Computed values

Crystal	Space group	System	Theory	Substitution energy [eV]
KAgSe	P4/nmm	Au incorporated on the Ag sublattice, 1 in 8	GGA-PBEsol	0.46
Ti2InN MAX phase	-	Fe incorporated on the Ti sublattice, 1 in 16	SevenNet-0 (machine-learned potential)	2.20
L12 Ag3In	-	Ti incorporated on the In sublattice, 1 in 8	HSE	1.04
MnAl2Si	P63/mmc	Sn incorporated on the Al sublattice, 1 in 16	MACE-MPA-0 (machine-learned potential)	1.39